Calculated properties

rev-vdW-DF2//r2SCAN+rVV10 gives the reaction Ga(CH3)3(g) + H* → Ga(CH3)2* + CH4(g) (exchange with a surface group; the two bonds swap partners) at a surface Sn atom next to Ge on Ge(001) surface with a 2×1 surface unit cell and H termination (2.56 nm² supercell) (remark: not checked against measurements) an adsorption energy before reaction (negative if bound) of -0.46 eV, a reaction energy (from the separated reactants to the separated products) of -1.30 eV, a reaction energy (from the separated reactants to the adsorbed products, before desorption) of -1.41 eV and a desorption energy of the gaseous product of 0.11 eV.
RPBE//r2SCAN+rVV10 predicts that the reaction AsH2C(CH3)3(g) + Cl* → AsHC(CH3)3* + HCl(g) (exchange with a surface group; the molecule's H atom bonds to the surface group's Cl atom, and the rest of the molecule stays on the surface) at a surface In atom at the trench's edge on otherwise clean InAs(001) with the β2(2×4) reconstruction (neighbouring As capped by H, 2.96 nm² simulation cell) (remark: not checked against measurements) has an adsorption energy before reaction (negative if bound) of -0.07 eV, a reaction energy (from the separated reactants to the separated products) of 1.27 eV, a reaction energy (from the separated reactants to the adsorbed products, before desorption) of 1.21 eV and a desorption energy of the gaseous product of 0.07 eV.
HSE06-D3(BJ)//r2SCAN+rVV10 predicts that the etch step (*Si)GeH3 + H(g) → *Si• + GeH4(g) (H• breaking the last Ge-Si back bond, from the Ge side; once the site has reacted with 2 H2) on H-covered Si0.5Ge0.5(100) surface (2×1, 1 H on each dimer atom) (before the step the site Ge has bonds of 1.53, 1.53 and 1.54 (to H) and 2.40 Å (to Si), of which the 2.40 Å one breaks, 1.22 nm² slab cell) (remark: not checked against measurements; one random arrangement of the alloy) has an adsorption energy before reaction (negative if bound) of -0.02 eV.
rev-vdW-DF2//r2SCAN+rVV10 gives the reaction O-Co(iPr-amd)* + H2O → O-Co(OH)* + HiPr-amd (co-reactant's ligand exchange; following O-H* + Co(iPr-amd)2 → O-Co(iPr-amd)* + HiPr-amd; the grafted Co is bonded to one O and one OH of the surface; iPr-amd = N,N'-diisopropylacetamidinato) on hydroxylated α-cristobalite SiO2(101) with 4.9 single silanols per nm² (1.63 nm² supercell) (remark: not checked against measurements; the reference surface isn't in its lowest form; the reference surface relaxed to a lower form) an adsorption energy before reaction (negative if bound) of -0.75 eV, a reaction energy (from the separated reactants to the separated products) of 0.73 eV, a reaction energy (from the separated reactants to the separated products, at the best site found) of 0.45 eV, a reaction energy (from the separated reactants to the adsorbed products, before desorption) of -0.83 eV and a desorption energy of the gaseous product of 1.56 eV.
HSE06-D3(BJ)//r2SCAN+rVV10 predicts that the reaction O-H* + BCl3 → O-BCl2* + HCl (first ligand exchange) on hydroxylated monoclinic HfO2(-111), with 2.3 terminal OH, 2.3 bridging OH and 2.3 H2O per nm² (1.31 nm² cell) (remark: not checked against measurements; includes a rearrangement of the surface; other bonds change too) has an adsorption energy before reaction (negative if bound) of -2.32 eV.
r2SCAN+rVV10 predicts that the etch step (*N)2(*NH)SiH + HCl(g) → (*N)2(*NH)SiCl + H2(g) (HCl replacing H) on β-Si3N4(0001) with surface group densities of 6.0 nm⁻² for NH2 and 6.0 nm⁻² for NH (cell area 1.50 nm²) (remark: not checked against measurements; a proton is already shared or passed in the adsorbed state) has an adsorption energy before reaction (negative if bound) of -1.14 eV.
rev-vdW-DF2//r2SCAN+rVV10 gives the etch step (*Si)3CF + F(g) → (*Si)2CF2 + *Si• (F• breaking the C-Si back bond, from the C side) on 4H-SiC(000-1), with one F on each top C atom (0.98 nm² cell) (remark: not checked against measurements; on the hexagonally stacked one of this polytype's two terraces) an adsorption energy before reaction (negative if bound) of -0.26 eV.
rev-vdW-DF2//r2SCAN+rVV10 predicts that the reaction Ta(NMe2)5 → Ta(NMe2)4* + NMe2* (dissociative adsorption) on clean (111) surface of Al (1.10 nm² supercell) (remark: not checked against measurements) has an adsorption energy before reaction (negative if bound) of -0.84 eV and a reaction energy (from the separated reactants to the product, at the best site found) of -0.77 eV.
r2SCAN+rVV10 predicts that the reaction GeH4(g) + NH2* → NH(GeH3)* + H2(g) (exchange with a surface group; the two bonds swap partners) at a surface In atom on otherwise bare InN(10-10) (neighbouring N capped by H, 1.61 nm² simulation cell) (remark: not checked against measurements; the surface rearranged as it relaxed) has an adsorption energy before reaction (negative if bound) of -0.45 eV, a reaction energy (from the separated reactants to the separated products) of 0.13 eV, a reaction energy (from the separated reactants to the adsorbed products, before desorption) of -0.02 eV and a desorption energy of the gaseous product of 0.15 eV.
HSE06-D3(BJ)//r2SCAN+rVV10 with a CCSD(T) cluster correction predicts that the etch step (*Si)SiF3 + Cl(g) → *Si• + SiClF3(g) (Cl• breaking the last Si-Si back bond; once the site has reacted with 2 F2) on Si(100)-(2×1) passivated with one F per dimer atom (two per dimer) (1.18 nm² supercell) (remark: not checked against measurements; without the halogen atom's spin-orbit coupling) has an adsorption energy before reaction (negative if bound) of -0.11 eV and a reaction energy (from the separated reactants to the separated products) of -2.37 eV.
HSE06-D3(BJ)//r2SCAN+rVV10 predicts that the etch step (*NH)2(*O)SiF + HCl(g) → (*NH)(*O)SiClF + *NH2 (HCl breaking the Si-N back bond) on amorphous Si2N2O with 1.7 × 10¹⁴ NH2/cm², 3.4 × 10¹⁴ OH/cm² and 3.4 × 10¹⁴ NH/cm² (site: Si, initial bonds (Å): F 1.59, O 1.64, N 1.69, N 1.71, bond broken: 1.71 Å, cell area: 1.18 nm²) (remark: not checked against measurements; a proton is already shared or passed in the adsorbed state; one patch of a glass that a learned potential made; one site of one small amorphous model; the surface is metastable, as it has a lower form) has an adsorption energy before reaction (negative if bound) of -0.91 eV.
HSE06-D3(BJ)//r2SCAN+rVV10 with a ωB97M-V cluster correction gives the reaction SiH2Br2(g) → SiH2Br* + Br* (dissociative adsorption) at two bonded surface atoms (bare Ge and bare Ge) on otherwise hydrogen-terminated Ge(110) surface (1.36 nm² supercell) (remark: not checked against measurements) an adsorption energy before reaction (negative if bound) of -0.57 eV and a reaction energy (from the separated reactants to the product) of -2.01 eV.